DFT results

Within DFT (r2SCAN), OsZr₃C (P4/mmm) is found to have a formation energy of -0.61 eV/atom.
Within DFT-PBEsol, ScTiGe (Pnma) is found to have a volume of 18.0 Å³/atom.
Within DFT (r2SCAN), tetragonal KH₂PO₄ is found to have a formation energy of -1.95 eV/atom. Measurements on it find a formation enthalpy of -1568.3 kJ/mol, or -2.0318 eV/atom (298 K).
CuSi₂N₃ (Cmc2₁) was studied in r2SCANh, where its theoretical least direct gap equals 3.31 eV and its density equals 4.54 g/cm³.
2H-LaBr₂ was studied in r2SCAN+rVV10, where its formation energy equals -2.06 eV/atom.
Sr2CoO3Cl (I4mm) (element: Co) was studied in PBEsol+U+V, where its mean U by linear response equals 6.81 eV, its mean V to the ligands by linear response equals 1.36 eV and its d share of the valence-band top by PBEsol+U+V equals 10 %.
Within r2SCAN+rVV10, Ba2OTe (P4/nmm) is found to have a shear modulus of 18 GPa and a Young's modulus of 47 GPa.
Within DFT-PBE, KBCl₄ (I4̄2m) is found to have a volume of 29.6 Å³/atom.
Ta₂ScC₃ (I4/mmm) was studied in DFT-PBEsol, where its density equals 10.98 g/cm³ and its states at Fermi level equals 0.22 per eV per atom.
CaFeO₅P (C2/c) was studied in DFT (r2SCAN), where its volume equals 11.4 Å³/atom.
Within DFT (r2SCAN), Sc3AsSe3 (Pm-3m) is found to have a formation energy of -1.75 eV/atom.
Within DFT (r2SCAN), SnCo₂U₂ (Pbam) is found to have a shear modulus of 29 GPa and a Young's modulus of 79 GPa.